Task: estimate the r2SCAN result for In3AlP3Sb in Pmm2 (+2% biaxial strain in the (100) plane).
Answer: lowest optical phonon at the zone centre (negative if imaginary) 63.32 cm⁻¹

Task: estimate the PBEsol result for LaNiBi in P63/mmc (on the lattice of LaNiSb).
Answer: lowest optical phonon at the zone centre (negative if imaginary) -73.59 cm⁻¹